DFT results

tetragonal Mo<sub>2</sub>N(001) contact on tetragonal SrHBr(001)
functional: r2SCAN+rVV10 with HSE06 band edges
remark: this method failed a lab check: a barrier's change between two metals on one substrate
Φ<sub>Bn</sub>: 0.89 eV
Φ<sub>Bp</sub>: 3.89 eV

hexagonal C(0001)/cubic SrZrO<sub>3</sub>(100) junction
functional: r2SCAN+rVV10
remark: this method failed a lab check: work of separation
interfacial work of separation: 0.43 J m-2

Re3Ga on amorphous HfO2
functional: r2SCAN
remark: a learned potential made the glass
Φ<sub>m</sub>,vac (separated metal slab): 4.461 eV
work of adhesion W<sub>ad</sub> for rigid separation: 1.482 J m-2

TiZn<sub>2</sub>/GaN(0001) contact
functional: r2SCAN
interfacial energy σ: 0.28 J m-2

tetragonal Fe<sub>2</sub>B(101)/hexagonal FeSn(20-21) junction
functional: r2SCAN+rVV10
interfacial work of separation: 3.04 J m-2
d<sub>min</sub> (film–substrate): 2.15 Å
contact potential: -0.06 eV

orthorhombic BiTaO<sub>4</sub>(010)/cubic CoAl<sub>2</sub>O<sub>4</sub>(111) junction
functional: r2SCAN+rVV10
interfacial work of separation: 1.42 J m-2
d<sub>min</sub> (film–substrate): 1.80 Å
interfacial dipole shift: -2.41 eV

monoclinic Ta<sub>2</sub>Se<sub>3</sub>(10-1)/CrVO4-type InVO<sub>4</sub>(001) junction
functional: r2SCAN+rVV10
remark: this method failed a lab check: work of separation
interfacial work of separation: 0.80 J m-2

Hf substituting for Ge or Si at the SiO<sub>2</sub>/Si<sub>0.75</sub>Ge<sub>0.25</sub>(001) interface, 0.83×10¹⁴ per cm²
functional: r2SCAN
remark: an idealized interface; this method failed its lab check
interface segregation energy with respect to a bulk-like site in Si<sub>0.75</sub>Ge<sub>0.25</sub>: -3.36 eV
dopant-induced potential step at the SiO<sub>2</sub>/Si<sub>0.75</sub>Ge<sub>0.25</sub> interface (positive when SiO<sub>2</sub> bands rise relative to Si<sub>0.75</sub>Ge<sub>0.25</sub>): 0.04 eV

amorphous Si0.5Y0.5O1.5N0.17 on 4H-SiC
functional: r2SCAN with hybrid band edges
remark: a learned potential made the glass; this method failed a lab check: barrier for electrons
conduction band discontinuity (barrier for electrons): 1.607 eV

Al0.4375Ga0.5625As/In0.5Ga0.5P on GaAs(001)
functional: HSE06 with spin–orbit coupling
conduction band lineup (In<sub>0.5</sub>Ga<sub>0.5</sub>P measured from Al<sub>0.4375</sub>Ga<sub>0.5625</sub>As): -0.205 eV
valence band lineup (Al<sub>0.4375</sub>Ga<sub>0.5625</sub>As measured from In<sub>0.5</sub>Ga<sub>0.5</sub>P): 0.230 eV
theoretical band gap of Al<sub>0.4375</sub>Ga<sub>0.5625</sub>As: 1.916 eV
theoretical band gap of In<sub>0.5</sub>Ga<sub>0.5</sub>P: 1.940 eV

tellurium occupying Ge or Si lattice sites at the interface of germanium on (110)-oriented silicon, 1.59×10¹⁴ per cm²
functional: r2SCAN
segregation energy from bulk Si: -0.13 eV
segregation energy from bulk Ge: 0.04 eV
solute energy difference (germanium interior minus silicon interior): -0.17 eV

ReB<sub>2</sub>/c-BN(110) contact
functional: r2SCAN
interfacial energy σ: 4.81 J m-2

rhombohedral Bi<sub>2</sub>Se<sub>3</sub>(0001)/cubic InP(111)B junction
functional: r2SCAN+rVV10
interfacial work of separation: 0.28 J m-2
d<sub>min</sub> (film–substrate): 3.58 Å
interfacial dipole shift: -0.09 eV

PbI2 on Sb2Te2Se
functional: r2SCAN+rVV10 with HSE06 band edges
remark: this method failed a lab check: barrier for holes
valence band lineup (Sb<sub>2</sub>Te<sub>2</sub>Se measured from PbI<sub>2</sub>): 1.600 eV

PdGa<sub>5</sub>/SiGe(110) contact
functional: r2SCAN
interfacial energy σ: 0.58 J m-2

AlN/Al0.75Ga0.25N on AlN(0001)
functional: HSE06 with spin–orbit coupling
remark: this method failed a lab check: barrier for holes
valence band lineup (AlN measured from Al<sub>0.75</sub>Ga<sub>0.25</sub>N): -0.127 eV